Simulation summary

compound & system & theory & remark & net growth per cycle (GPC) of Cu at 200 °C [atoms/nm²] & net growth per cycle (GPC) of Cu at 300 °C [atoms/nm²] & net growth per cycle (GPC) of Cu at 400 °C [atoms/nm²] \\
\hline
[CuCl]3 + O$_{2}$ + H$_{2}$ thermal ALD of Cu on an Cu(111) substrate, reactants dosed in the order listed & doses: 10 Pa for 2 s then 100 Pa for 10 s then 100 Pa for 10 s, with 5 s purges & a mean-field microkinetic model on optB88-vdW//rev-vdW-DF2 (worse than guessing on published processes) & this model missed its lab check; growth may be false or begin too cold, as the functionals may put it too far downhill; saturation is unsure, as dense layers rebuild the surface; self-limited growth & 1.2 & 6.7 & 2.4 \\